Computed values

KAlSeS (P-1, no. 2), P-1 ordered phase, 71% dissimilar pairs | TM | calculated band-gap energy: 3.14 eV
WVS2Se2 (#164) | r2SCAN+D3(BJ) | elastic tensor component C<sub>13</sub>: 9.81 GPa | elastic tensor component C<sub>33</sub>: 53.85 GPa | elastic tensor component C<sub>44</sub>: 14.29 GPa | largest on-site spin moment: 0.965 μ_B | ν<sub>VRH</sub>: 0.229
In3GaN3Sb (P3m1), +1.5% uniaxial strain along [0001] | N12 | DOS near E<sub>F</sub> (about ±0.2 eV): 0.201 states/eV per atom
Ni3HoB2 (#191) | MGGAC (remark: not the ground state) | spin polarization ratio near the Fermi energy: -61.72 % | largest on-site spin moment: 3.632 μ_B